DFT results

| formula | symmetry | case | functional | remark | result |
|---|---|---|---|---|---|
| Mo(110), with half a layer of O in threefold hollows (2×1) | - | N atom (bonded to 2 C and Zr, and to Mo of the surface; one of 3 alike) of intact adsorbed ZrCp(NMe2)3, coverage 0.89 per nm² | PBEsol ΔSCF on r2SCAN+rVV10 geometries | its lab check passed, but had no case like this; at best metastable, as a reacted form is lower | core-level N 1s binding energy (from the Fermi level, calibrated to one measured line) 398.11 eV |
| LiGa | Fd-3m | r2SCAN structure | hybrid DFT (HSE06) | - | ballistic conductance per area (across the (001) plane) 0.0890 ×10¹⁵ S/m²; ballistic conductance per area (across the (110) plane) 0.0883 ×10¹⁵ S/m²; ballistic conductance per area (across the (111) plane) 0.0867 ×10¹⁵ S/m² |
| H-terminated Si(100)-(2×1) (one H per dimer atom) | - | O atom (in C3CoNO4; bonded to C; one of 3 alike) of reacted Co(CO)3(NO) (inserted into a surface Si-Si bond), coverage 0.85 per nm² | r2SCAN ΔSCF on r2SCAN+rVV10 geometries | not checked against measurements; other products may be lower; less sure, as electrons probably drifted into a level that the hole pulls down | core-level O 1s binding-energy shift (relative to O bonded to C in gaseous Co(CO)3(NO)) -2.06 eV; final-state (screening) part of the O 1s shift (relative to O bonded to C in gaseous Co(CO)3(NO)) -1.74 eV |
| single Co adatom at a B-type step on Co(0001) | - | - | r2SCAN+rVV10 | - | energy at the step's foot relative to the terrace -0.645 eV |